{"compound": "orthorhombic Sc2Pd2In", "space_group": "Cmmm, orthorhombic", "method": "r²SCAN", "total magnetic moment per atom [μ_B/atom]": 0.0}
{"compound": "monoclinic NH4H2PBr2", "space_group": "C2/m, monoclinic", "method": "r²SCAN+D4", "total magnetic moment per atom [μ_B/atom]": 0.0}
{"compound": "ScMnFe4Si4", "space_group": "Pmc21", "method": "r²SCAN", "total magnetic moment per atom [μ_B/atom]": 0.0}
{"compound": "hexagonal ScAlCO", "space_group": "P6_3mc, hexagonal", "method": "r²SCAN+rVV10", "total magnetic moment per atom [μ_B/atom]": 0.0}
{"compound": "tetragonal ThAsTe", "space_group": "I4/mmm, tetragonal", "method": "r²SCAN+rVV10", "total magnetic moment per atom [μ_B/atom]": 0.0}
{"compound": "CsMnMoCl6", "space_group": "F-43m", "method": "GGA-PBE", "total magnetic moment per atom [μ_B/atom]": 0.0}
{"compound": "zircon-type scandium phosphate", "method": "HSE", "total magnetic moment per atom [μ_B/atom]": 0.0}
{"compound": "hexagonal Li5OCl3", "space_group": "P6_3/mcm, hexagonal", "method": "r²SCAN", "total magnetic moment per atom [μ_B/atom]": 0.0}
{"compound": "PtBr4", "space_group": "Fdd2", "method": "r²SCAN+rVV10", "total magnetic moment per atom [μ_B/atom]": 0.0}
{"compound": "rhombohedral MnReCl6", "space_group": "R3, rhombohedral", "method": "r²SCAN+U", "total magnetic moment per atom [μ_B/atom]": 0.2}
{"compound": "Ba3Al2Si2", "space_group": "Immm", "method": "r²SCAN", "total magnetic moment per atom [μ_B/atom]": 0.0}
{"compound": "tetragonal BaSr2As2", "space_group": "I-42d, tetragonal", "method": "r²SCAN", "total magnetic moment per atom [μ_B/atom]": 0.0}
{"compound": "trigonal barium fluoride (BaF2)", "space_group": "P31m, trigonal", "method": "GGA-PBE", "total magnetic moment per atom [μ_B/atom]": 0.0}
{"compound": "hexagonal Hf5RhGe3", "space_group": "P6_3/mcm, hexagonal", "method": "r²SCAN", "total magnetic moment per atom [μ_B/atom]": 0.0}
{"compound": "tetragonal KLi2BAs2", "space_group": "I4/mmm, tetragonal", "method": "r²SCAN", "total magnetic moment per atom [μ_B/atom]": 0.0}
{"compound": "tetragonal aluminum vanadate (AlVO4)", "space_group": "I4_1md, tetragonal", "method": "r²SCAN+rVV10", "total magnetic moment per atom [μ_B/atom]": 0.0}
{"compound": "ZrFe5P2", "space_group": "R-3m", "method": "r²SCAN", "total magnetic moment per atom [μ_B/atom]": 1.5}
{"compound": "rhombohedral CsTl4I5", "space_group": "R-3m, rhombohedral", "method": "r²SCAN+rVV10", "total magnetic moment per atom [μ_B/atom]": 0.0}
{"compound": "tetragonal Ba2AcBiO6", "space_group": "I4/m, tetragonal", "method": "r²SCAN", "total magnetic moment per atom [μ_B/atom]": 0.0}
{"compound": "monoclinic NaPd2AlO6", "space_group": "C2, monoclinic", "method": "r²SCAN+rVV10", "total magnetic moment per atom [μ_B/atom]": 0.0}
{"compound": "hexagonal CsTaO2Br2", "space_group": "P-62m, hexagonal", "method": "r²SCAN+rVV10", "total magnetic moment per atom [μ_B/atom]": 0.0}
{"compound": "PbSnF6", "space_group": "R-3", "method": "r²SCAN", "total magnetic moment per atom [μ_B/atom]": 0.0}
{"compound": "Cu3Mg4HfO12", "space_group": "Im-3", "method": "r²SCAN", "remark": "the magnetic order is undecided", "total magnetic moment per atom [μ_B/atom]": 0.1}
{"compound": "monoclinic rhodium vanadate (RhVO4)", "space_group": "P2_1/c, monoclinic", "method": "r²SCAN", "total magnetic moment per atom [μ_B/atom]": 0.0}
{"compound": "tetragonal ordered Ta0.5Nb0.5B", "space_group": "I4_1md, tetragonal", "method": "GGA-PBE", "total magnetic moment per atom [μ_B/atom]": 0.0}
{"compound": "monoclinic BiGaO3", "space_group": "Pc, monoclinic", "method": "HSE06+D3", "total magnetic moment per atom [μ_B/atom]": 0.0}
{"compound": "Ca3SiO", "space_group": "Pm-3m", "method": "r²SCAN", "total magnetic moment per atom [μ_B/atom]": 0.0}
{"compound": "hexagonal BaBi2O6", "space_group": "P6_3/mcm, hexagonal", "method": "r²SCANh", "total magnetic moment per atom [μ_B/atom]": 0.0}
{"compound": "tetragonal Ca3Al4B12", "space_group": "I4/mmm, tetragonal", "method": "r²SCAN", "total magnetic moment per atom [μ_B/atom]": 0.0}
{"compound": "rhombohedral SnI3", "space_group": "R-3, rhombohedral", "method": "r²SCAN+rVV10", "total magnetic moment per atom [μ_B/atom]": 0.0}
{"compound": "CsGa25Ge23Te24", "space_group": "R3", "method": "r²SCAN+rVV10", "total magnetic moment per atom [μ_B/atom]": 0.0}
{"compound": "tetragonal NaAuO", "space_group": "I4/mmm, tetragonal", "method": "r²SCAN", "total magnetic moment per atom [μ_B/atom]": 0.0}